DFT results

GGA-PBEsol gives Y5InN6 (C2/m) (on the lattice of Sc5InN6) an average nearest-neighbor distance of 2.240 Å and an average distance from the Y site to its 6 nearest neighbors of 2.252 Å.
rev-vdW-DF2 predicts that Ti2Si3C3Sn2 (P3m1) (on the lattice of Pb2Si3C3Sn2) has an average nearest-neighbor distance of 2.127 Å and a Ti-site bond distance averaged over the first neighbor shell of 2.997 Å.
r²SCAN predicts that Ta3Nb5N8 (P3m1) (+3% biaxial strain in the (0001) plane, other dimensions held) has an average nearest-neighbor distance of 2.265 Å, a d_min(Nb–first shell) of 2.266 Å and a distance from Nb to its farthest first-shell neighbor of 2.280 Å.
GGA-PBEsol predicts that InAlPSb (R3m) (on the lattice of InAlAsSb) has an average nearest-neighbor distance of 2.525 Å and an average distance from the P site to its 4 nearest neighbors of 2.576 Å.
GGA-PBEsol predicts that Ba3SrNb2O9 (P-3m1) (+2% uniaxial strain along [0001], other dimensions held) has an average nearest-neighbor distance of 2.165 Å, a d_min(Sr–first shell) of 2.415 Å and a distance from Sr to its farthest first-shell neighbor of 2.415 Å.
GGA-PBEsol predicts that a two-dimensional crystal of platinum(IV) selenide has an average nearest-neighbor distance of 2.500 Å, a vertical height h between the lowest and highest atoms of 2.598 Å, an a-axis length of 3.699 Å and an average distance from the Se site to its 3 nearest neighbors of 2.500 Å.
GGA-PBEsol predicts that AgAl (P-6m2) (+2.4% biaxial strain in the (0001) plane, other dimensions held) has an average nearest-neighbor distance of 2.781 Å, a d_min(Ag–first shell) of 2.781 Å and a distance from Ag to its farthest first-shell neighbor of 3.002 Å.
GGA-PBE gives W3MoGeSi7 (I4mm) (+3% biaxial strain in the (110) plane, other dimensions held) an average nearest-neighbor distance of 2.660 Å, a d_min(Si–first shell) of 2.638 Å and a distance from Si to its farthest first-shell neighbor of 2.811 Å.
GGA-PBE gives Cr2MoO9 (P-3m1) (on the lattice of W2MoO9) an average nearest-neighbor distance of 1.898 Å and an average distance from the Cr site to its 6 nearest neighbors of 1.892 Å.
PBE+D3(BJ) predicts that VPtSe4 (C2/m) (+2.4% biaxial strain in the (100) plane, other dimensions held) has an average nearest-neighbor distance of 2.530 Å, a d_min(Pt–first shell) of 2.531 Å and a distance from Pt to its farthest first-shell neighbor of 2.554 Å.
GGA-PBEsol predicts that a two-dimensional crystal of HfVSe4 has an average nearest-neighbor distance of 2.536 Å, a vertical height h between the lowest and highest atoms of 3.220 Å, an a-axis length of 3.510 Å, a b-axis lattice constant of 6.098 Å and an average distance from the Se site to its 3 nearest neighbors of 2.570 Å.
GGA-PBEsol predicts that CdMgSeTe (P4/mmm) (on the lattice of HgMgSeTe) has an average nearest-neighbor distance of 2.877 Å and an average distance from the Cd site to its 6 nearest neighbors of 2.901 Å.
GGA-PBE gives InGaAsSb (P3m1) (-3.6% biaxial strain in the (0001) plane, other dimensions held) an average nearest-neighbor distance of 2.592 Å, a d_min(As–first shell) of 2.539 Å and a distance from As to its farthest first-shell neighbor of 2.636 Å.
GGA-PBEsol predicts that NbZrSi2O8 (I-4m2) (+3.6% uniaxial strain along [001], other dimensions held) has an average nearest-neighbor distance of 1.730 Å, a d_min(Zr–first shell) of 2.143 Å and a distance from Zr to its farthest first-shell neighbor of 2.297 Å.
GGA-PBEsol gives LiCo2Sn (Fm-3m) (on the lattice of LiPd2Sn) an average nearest-neighbor distance of 2.708 Å and an average distance from the Co site to its 8 nearest neighbors of 2.708 Å.
GGA-PBEsol gives a two-dimensional crystal of TiVHfS6 an average nearest-neighbor distance of 2.389 Å, a vertical height h between the lowest and highest atoms of 2.961 Å, an a-axis length of 3.372 Å, a b-axis lattice constant of 17.54 Å and an average distance from the Hf site to its 6 nearest neighbors of 2.500 Å.